Computed values

According to DFT (LDA), a Pb-on-In substitution (site 2 of 3) in BiIn$_3$Se$_6$ [P2$_1$/m] (1 in 12) (remark: doubtful) has a net spin magnetisation per cell of 0.000 Bohr magnetons and a largest local spin magnetic moment μ$_{spin}$ of 0.000 Bohr magnetons.
At the DFT-PBEsol level, a (100)-oriented D023 MgAg$_3$ surface (4.1 Å film) (remark: doubtful) shows an E$_{vac}$ − E$_F$ of 4.26 eV.
According to PET-MAD-S 1.6 (machine-learned potential), a (110)-oriented Au$_4$Si surface [I$\bar{4}$2m] (4.0 Å film) has a specific surface energy of 0.89 J m-2.
According to MS-B86bl, Y$_3$AuAl$_3$Ge$_2$ [P31m] has an electronic density of states near the Fermi level (within about 0.4 eV) of 0.435 states/eV per atom.
According to DFT (LDA), a Bi-on-Sb substitution in AgSbO$_3$ [C2/m] (1 in 6) (remark: doubtful: it includes the strain energy of another functional's geometry) has a ΔE$_{sub}$ of 2.16 eV.
At the DFT (r2SCAN) level, Ta$_5$W$_3$ [Im$\bar{3}$m] shows a B$_0$ of 244 GPa.
At the DFT (r2SCAN) level, Cs$_3$GaF$_6$ [R$\bar{3}$] shows an average electron effective mass of 0.44 m_e.
At the DFT (r2SCAN) level, a (111)-oriented Ni$_6$In$_2$C surface [Fm$\bar{3}$m] (8.6 Å film) shows a specific surface energy of 1.44 J m-2.
At the rVV10 level, NiNb$_2$S$_4$Se$_2$ [C2/m] shows an E$_{form}$ of -0.85 eV per atom.
At the hybrid DFT (HSE06) level, a (100)-oriented Sr$_2$CuCrO$_3$S surface [P4/nmm] (3.9 Å film) shows an ionization potential (IP) of 2.32 eV.
According to DFT-PBEsol, Y$_6$CSe$_5$ [C2/m] has a min. optical phonon freq. at Γ (imag. as negative) of 84.92 cm-1.
According to r2SCAN+SOC, the (11-20) surface of CuIrS2 [R-3m] (7.1 Å film) has a calculated minimum vertical band gap of 0.523 eV.
According to sX-LDA, a sheet of Ge4SSe3 [P21/m] (3 layers) has a calculated minimum vertical band gap of 1.470 eV.
According to PET-MAD-S 1.6 (machine-learned potential), CaMg$_2$Cu$_2$ [I4/mmm] (remark: without LO-TO splitting) has a top zone-centre optical mode of 294 cm-1.
At the TM level, BaIr$_2$O$_6$ [P$\bar{3}$1m] shows an electronic density of states near the Fermi level (within about 0.4 eV) of 0.555 states/eV per atom.
According to DFT-PBEsol, Cs$_2$HgF$_6$ [Fm$\bar{3}$m] has a lattice parameter a of 9.075 Å.